r2SCAN predicts that CePtIn in P-62m (remark: without LO-TO splitting) has a highest-frequency Γ mode without LO–TO splitting of 160 cm-1. r2SCAN gives CaBiF5 in P2_1/c (remark: has imaginary modes; without LO-TO splitting) a highest-frequency Γ mode without LO–TO splitting of 479 cm-1. r2SCAN+U predicts that Sr2YNi2AlO7 in Ima2 (remark: without LO-TO splitting) has a highest-frequency Γ mode without LO–TO splitting of 833 cm-1. r2SCAN predicts that Cs4KLiGa2F12 in R-3m (remark: without LO-TO splitting) has a highest-frequency Γ mode without LO–TO splitting of 566 cm-1. r2SCAN predicts that CaIr(BO3)2 in R-3 (remark: without LO-TO splitting) has a highest-frequency Γ mode without LO–TO splitting of 1201 cm-1. r2SCAN+U gives La2CrSbO7 in Imma (remark: without LO-TO splitting) a highest-frequency Γ mode without LO–TO splitting of 718 cm-1. r2SCAN+U+rVV10 gives CrI3 in C2/m (remark: without LO-TO splitting) a highest-frequency Γ mode without LO–TO splitting of 254 cm-1. r2SCAN gives LaMnS3 in Pnma (remark: has imaginary modes; without LO-TO splitting) a highest-frequency Γ mode without LO–TO splitting of 371 cm-1. r2SCAN+U predicts that FeF3 in Fd-3m (remark: without LO-TO splitting) has a highest-frequency Γ mode without LO–TO splitting of 599 cm-1. r2SCAN+rVV10 gives Sr5OSe4 in I4 (remark: without LO-TO splitting) a highest-frequency Γ mode without LO–TO splitting of 293 cm-1. r2SCAN+rVV10 predicts that AgIn2SbTe2 in Cmc2_1 (remark: without LO-TO splitting) has a highest-frequency Γ mode without LO–TO splitting of 189 cm-1. r2SCAN+rVV10 gives Th3Bi4 in I-43d (remark: without LO-TO splitting) a highest-frequency Γ mode without LO–TO splitting of 121 cm-1.